DFT results

formula, space group, method, result, lab value
Rb2SrP2O6, "C2/m, no. 12", r2SCAN shifted to the HSE06 gap, refractive index at long wavelengths 1.64; electronic permittivity 2.68; refractive index at 589 nm 1.65; birefringence at long wavelengths 0.009; birefringence at 589 nm 0.008; Abbe number 60, -
HgGe(PO4)2, "C2/m, no. 12", r2SCAN shifted to the HSE06 gap, refractive index at long wavelengths 1.71; electronic permittivity 2.92; refractive index at 589 nm 1.73; birefringence at long wavelengths 0.095; birefringence at 589 nm 0.103; Abbe number 58, -
yttrium iridium oxide YIr2O6, "P-31m, no. 162", r2SCAN shifted to the HSE06 gap, refractive index at long wavelengths 3.90; electronic permittivity 15.2; refractive index at 589 nm 1.25; birefringence at long wavelengths 1.331; birefringence at 589 nm 1.093; onset of direct absorption at 1 per μm 0.89 eV, -
K-Zn-Bi compound K4ZnBi2, "C222_1, no. 20", r2SCAN+rVV10 shifted to the HSE06 gap, refractive index at long wavelengths 2.70; electronic permittivity 7.29; refractive index at 589 nm 3.68; birefringence at long wavelengths 0.720; birefringence at 589 nm 1.941; onset of direct absorption at 1 per μm 1.50 eV, -
magnesium hexafluorogermanate, "P312, no. 149", r2SCAN shifted to the HSE06 gap, refractive index at long wavelengths 1.43; electronic permittivity 2.04; refractive index at 589 nm 1.43; birefringence at long wavelengths 0.002; birefringence at 589 nm 0.002; Abbe number 120, -
LuTa7O19, P-6c2, r2SCAN shifted to the HSE06 gap, refractive index at long wavelengths 2.15; electronic permittivity 4.63; refractive index at 589 nm 2.21; birefringence at long wavelengths 0.057; birefringence at 589 nm 0.068; Abbe number 30, -
lead lanthanum oxide Pb4La2O7, "P-1, no. 2", r2SCAN+rVV10 shifted to the HSE06 gap, refractive index at long wavelengths 2.26; electronic permittivity 5.10; refractive index at 589 nm 2.38; birefringence at long wavelengths 0.058; birefringence at 589 nm 0.090; Abbe number 13, -
PuBr2Cl4, C2/m, r2SCAN+rVV10 shifted to the HSE06 gap, refractive index at long wavelengths 2.17; electronic permittivity 4.71; refractive index at 589 nm 1.94; birefringence at long wavelengths 0.476; birefringence at 589 nm 0.229; onset of direct absorption at 1 per μm 1.11 eV, -
Ba2ZnSbAs, "P2_1/m, no. 11", r2SCAN+rVV10 shifted to the HSE06 gap, refractive index at long wavelengths 3.11; electronic permittivity 9.65; refractive index at 589 nm 3.67; birefringence at long wavelengths 0.566; birefringence at 589 nm 0.604; onset of direct absorption at 1 per μm 1.35 eV, -
aluminium monoxycarbide, "P-4m2, no. 115", r2SCAN shifted to the HSE06 gap, refractive index at long wavelengths 2.19; electronic permittivity 4.80; refractive index at 589 nm 2.28; birefringence at long wavelengths 0.180; birefringence at 589 nm 0.259; onset of direct absorption at 1 per μm 2.90 eV, "Al2CO (hexagonal, P63mc): refractive index 2.11 (at 589 nm, in the basal plane)"
RuBrCl6, "C2/c, no. 15", r2SCAN+rVV10 shifted to the HSE06 gap, refractive index at long wavelengths 2.52; electronic permittivity 6.35; refractive index at 589 nm 2.54; birefringence at long wavelengths 0.693; birefringence at 589 nm 0.708; onset of direct absorption at 1 per μm 1.51 eV, -
Ba2CeSbO6, "C2/m, no. 12", r2SCAN+U shifted to the HSE06 gap, refractive index at long wavelengths 1.92; electronic permittivity 3.69; refractive index at 589 nm 1.95; birefringence at long wavelengths 0.012; birefringence at 589 nm 0.013; Abbe number 45, -
lithium gold iodide LiAuI4, "P2_1/c, no. 14", r2SCAN+rVV10 shifted to the HSE06 gap, refractive index at long wavelengths 2.84; electronic permittivity 8.07; refractive index at 589 nm 3.31; birefringence at long wavelengths 0.478; birefringence at 589 nm 1.800; onset of direct absorption at 1 per μm 1.35 eV, -
ErAgP2Se6, "P-31c, no. 163", r2SCAN+rVV10 shifted to the HSE06 gap, refractive index at long wavelengths 2.66; electronic permittivity 7.10; refractive index at 589 nm 2.91; birefringence at long wavelengths 0.290; birefringence at 589 nm 0.375; onset of direct absorption at 1 per μm 2.63 eV, -
RbGa2P5O16, "Pc, no. 7", r2SCAN shifted to the HSE06 gap, refractive index at long wavelengths 1.57; electronic permittivity 2.47; refractive index at 589 nm 1.58; birefringence at long wavelengths 0.010; birefringence at 589 nm 0.011; Abbe number 82, -
thallium manganese tin chloride Tl3Mn2SnCl9, "P-3m1, no. 164", r2SCAN+U+rVV10 shifted to the HSE06 gap, refractive index at long wavelengths 2.02; electronic permittivity 4.07; refractive index at 589 nm 2.09; birefringence at long wavelengths 0.021; birefringence at 589 nm 0.021; Abbe number 19, -
Cd2SnGeP4, "I-4, no. 82", r2SCAN shifted to the HSE06 gap, refractive index at long wavelengths 3.17; electronic permittivity 10.1; refractive index at 589 nm 3.77; birefringence at long wavelengths 0.017; birefringence at 589 nm 0.044; onset of direct absorption at 1 per μm 1.55 eV, -
potassium thallium chromium chloride K2TlCrCl8, "P2/m, no. 10", r2SCAN+U+rVV10 shifted to the HSE06 gap, refractive index at long wavelengths 1.82; electronic permittivity 3.32; refractive index at 589 nm 1.88; birefringence at long wavelengths 0.107; birefringence at 589 nm 0.117; Abbe number 16, -
CsMn(CO3)2, "P-1, no. 2", r2SCAN+U shifted to the HSE06 gap, refractive index at long wavelengths 1.76; electronic permittivity 3.09; refractive index at 589 nm 1.82; birefringence at long wavelengths 0.331; birefringence at 589 nm 0.405; Abbe number 14, -
sodium manganese orthophosphate, "Cmcm, no. 63", r2SCAN+U shifted to the HSE06 gap, refractive index at long wavelengths 1.66; electronic permittivity 2.76; refractive index at 589 nm 1.68; birefringence at long wavelengths 0.024; birefringence at 589 nm 0.026; Abbe number 63, "NaMnPO4 (natrophilite, olivine type, Pnma): refractive index 1.684 (at 589 nm, greatest principal value, natural mineral)"
Cs3Ca2I2Cl5, "I4/mmm, no. 139", r2SCAN shifted to the HSE06 gap+SOC, refractive index at long wavelengths 1.72; electronic permittivity 2.94; refractive index at 589 nm 1.74; birefringence at long wavelengths 0.017; birefringence at 589 nm 0.020; Abbe number 36, -
RbTl2HCl4, "Fmm2, no. 42", r2SCAN+rVV10 shifted to the HSE06 gap, refractive index at long wavelengths 1.82; electronic permittivity 3.31; refractive index at 589 nm 1.88; birefringence at long wavelengths 0.171; birefringence at 589 nm 0.198; Abbe number 19, -
KFeB4O6F3, P21/c, r2SCAN+U shifted to the HSE06 gap, refractive index at long wavelengths 1.57; electronic permittivity 2.48; refractive index at 589 nm 1.58; birefringence at long wavelengths 0.030; birefringence at 589 nm 0.031; Abbe number 83, -
lead manganese platinum oxide PbMnPtO6, "P-31c, no. 163", r2SCAN shifted to the HSE06 gap, refractive index at long wavelengths 3.15; electronic permittivity 9.90; refractive index at 589 nm 3.37; birefringence at long wavelengths 0.059; birefringence at 589 nm 0.427; onset of direct absorption at 1 per μm 1.17 eV, -